Simulation summary

| Compound | Case | Functional | Remark | Result |
|---|---|---|---|---|
| gas-phase ion-pair formation e⁻ + Zn(NMe2) → Zn⁺ + NMe2⁻ + e⁻ | - | CCSD(T)//ωB97X-D3(BJ) | not checked against measurements | thermochemical threshold E_th(0 K) 9.39 eV |
| melt-quenched amorphous InGaZnO4 (quench rate 270 K/ps) | Ga atom (bonded to 5 O at 1.85 to 2.03 Å) (the lower in coupling of 2 such), undefected host, quenched structure no. 3 | r2SCAN | such values missed their lab check; a learned potential made the glass | ⁷¹Ga QCC (C_Q) -18.2 MHz; EFG asymmetry parameter η 0.19 |
| cubic BAs | cobalt substituting for boron (Co_B) | DD-RSH-CAM | less sure for a partly filled d or f shell; this method missed its lab check | acceptor level (0/−1) above E_v 0.47 eV; acceptor level (0/−1) below E_c 1.33 eV |
| 4H-SiC | yttrium substituting for carbon (Y_C), 4H structure, yttrium relaxes away from the quasi-cubic carbon site to resemble an interstitial next to a vacancy, net charge +3, 1 × 10^20 defects/cm^3, ignoring scattering by free carriers, mean over all directions | r²SCAN + T-matrix and Boltzmann transport | this method missed its lab check on dopants that give free carriers; the defect's scattering is probably a little low | lattice thermal conductivity suppression (1 − κ_L/κ_L,0) at 300 K 71 %; 1/κ_defective − 1/κ_pristine at 300 K 5.7 m K/kW |